According to LDA, Nb3Rh(110) surface in #225 (9.0 Å thick film) has a near-Fermi-level density of states (DOS, window half-width ≈ 0.2 eV) of 0.920 states/eV per atom. According to optB88-vdW, a (10-10) thin film of MgSc2B6 (approximately 14 Å in thickness, {11-20}-oriented in the parent hexagonal frame, zirconium in place of the outermost scandium) has a near-Fermi-level density of states (DOS, window half-width ≈ 0.2 eV) of 0.297 states/eV per atom. At the HSE06 level, the (101) surface of Sc4NbCo5 in P4/mmm (12.1 Å film) shows a near-Fermi-level density of states (DOS, window half-width ≈ 0.2 eV) of 0.344 states/eV per atom, a degree of spin polarisation around EF of 15.59 % and a maximum local spin moment of 2.202 Bohr magnetons. According to r2SCAN, VW8Mo4(10-11) surface in #166 (3.8 Å thick film) has a near-Fermi-level density of states (DOS, window half-width ≈ 0.2 eV) of 1.083 states/eV per atom. At the PBEsol level, Zr8Si(001) surface in #139 (6.3 Å thick film) shows a near-Fermi-level density of states (DOS, window half-width ≈ 0.2 eV) of 1.272 states/eV per atom. According to r2SCAN+SOC, HfTa4Nb5 in #123 has a near-Fermi-level density of states (DOS, window half-width ≈ 0.2 eV) of 1.400 states/eV per atom. According to TM, the (100) surface of NbNiAs in Pnma (6.2 Å film) has a near-Fermi-level density of states (DOS, window half-width ≈ 0.2 eV) of 0.756 states/eV per atom. At the vdW-DF3-opt2 level, Rb2NaHgF6(100) surface in #87 (12.3 Å thick film) shows a near-Fermi-level density of states (DOS, window half-width ≈ 0.2 eV) of 0.872 states/eV per atom. At the HSE06 level, WMo3Ru4(11-20) surface in #187 (6.9 Å thick film) (remark: doubtful) shows a near-Fermi-level density of states (DOS, window half-width ≈ 0.2 eV) of 0.837 states/eV per atom. At the WC level, the (010) surface of WPt3Ni in C2/c (13.7 Å film) shows a near-Fermi-level density of states (DOS, window half-width ≈ 0.2 eV) of 0.909 states/eV per atom. At the LDA level, ScCu2Si(001) surface in #63 (12.6 Å thick film) shows a near-Fermi-level density of states (DOS, window half-width ≈ 0.2 eV) of 0.345 states/eV per atom. At the SCAN+rVV10 level, CaNbRh2 in #123 shows a near-Fermi-level density of states (DOS, window half-width ≈ 0.2 eV) of 0.686 states/eV per atom and a Fermi velocity averaged over the Fermi surface of 3.003 10⁵ m/s. At the HSE06 level, Zr2Ni4GaSb(10-10) surface in #164 (3.6 Å thick film) shows a near-Fermi-level density of states (DOS, window half-width ≈ 0.2 eV) of 0.568 states/eV per atom. According to r2SCAN, CaCu2Si(11-20) surface in #166 (6.1 Å thick film) has a near-Fermi-level density of states (DOS, window half-width ≈ 0.2 eV) of 0.398 states/eV per atom. At the r2SCAN+SOC level, Zr8Cu in #139 shows a near-Fermi-level density of states (DOS, window half-width ≈ 0.2 eV) of 1.233 states/eV per atom. At the r2SCAN level, Ti4NO(100) surface in #109 (10.4 Å thick film) shows a near-Fermi-level density of states (DOS, window half-width ≈ 0.2 eV) of 0.729 states/eV per atom. At the r2SCAN+D3(BJ) level, Hf2TaS4Se2 in #12 shows a near-Fermi-level density of states (DOS, window half-width ≈ 0.2 eV) of 0.328 states/eV per atom. At the r2SCAN level, VWSi4(110) surface in #123 (9.0 Å thick film) shows a near-Fermi-level density of states (DOS, window half-width ≈ 0.2 eV) of 0.682 states/eV per atom. At the rVV10 level, a nanosheet of KOsOCl4 in #12 (1 ML) (remark: doubtful) shows a near-Fermi-level density of states (DOS, window half-width ≈ 0.2 eV) of 0.711 states/eV per atom, a degree of spin polarisation around EF of -47.01 % and a maximum local spin moment of 0.216 Bohr magnetons. At the HSE06 level, AgInBi(001) surface in #71 (11.7 Å thick film) (remark: doubtful) shows a near-Fermi-level density of states (DOS, window half-width ≈ 0.2 eV) of 0.491 states/eV per atom. At the SCAN+rVV10 level, a (110) thin film of CaYIr (thickness ≈ 7 Å, Mg substituted for the outermost Ca) shows a near-Fermi-level density of states (DOS, window half-width ≈ 0.2 eV) of 0.417 states/eV per atom. At the PBEsol level, PtAg5(110) surface in #123 (4.0 Å thick film) (remark: doubtful) shows a near-Fermi-level density of states (DOS, window half-width ≈ 0.2 eV) of 0.431 states/eV per atom. At the HSE06 level, the (001) surface of Nb5Ru6Pd in Immm (12.7 Å film) shows a near-Fermi-level density of states (DOS, window half-width ≈ 0.2 eV) of 0.540 states/eV per atom. According to PBEsol, Zr2TiSi2(100) surface in #127 (13.6 Å thick film) has a near-Fermi-level density of states (DOS, window half-width ≈ 0.2 eV) of 1.062 states/eV per atom. At the LDA level, Sc2Pt2In in #127 (remark: doubtful) shows a near-Fermi-level density of states (DOS, window half-width ≈ 0.2 eV) of 0.579 states/eV per atom. At the r2SCAN+D3(BJ)-ATM level, a nanosheet of Ta5Te2 in #139 (2-layer) shows a near-Fermi-level density of states (DOS, window half-width ≈ 0.2 eV) of 0.590 states/eV per atom. At the r2SCAN level, SnAsSe3 in #186 shows a near-Fermi-level density of states (DOS, window half-width ≈ 0.2 eV) of 0.501 states/eV per atom. According to PBEsol, a (100) film of NbPt (about 9 Å thick) has a near-Fermi-level density of states (DOS, window half-width ≈ 0.2 eV) of 1.027 states/eV per atom. According to r2SCAN, Sc4Ru3Fe(100) surface in #139 (4.5 Å thick film) (remark: doubtful) has a near-Fermi-level density of states (DOS, window half-width ≈ 0.2 eV) of 0.727 states/eV per atom and a degree of spin polarisation around EF of -27.01 %. At the HISS level, HfNbMn2(110) surface in #225 (4.3 Å thick film) shows a near-Fermi-level density of states (DOS, window half-width ≈ 0.2 eV) of 0.504 states/eV per atom, a degree of spin polarisation around EF of 1.09 % and a maximum local spin moment of 3.565 Bohr magnetons. According to PBEsol, Ti4SnC2Se(11-20) surface in #187 (6.4 Å thick film) has a near-Fermi-level density of states (DOS, window half-width ≈ 0.2 eV) of 0.706 states/eV per atom. According to HISS, SrCaNiZn in #160 has a near-Fermi-level density of states (DOS, window half-width ≈ 0.2 eV) of 0.495 states/eV per atom.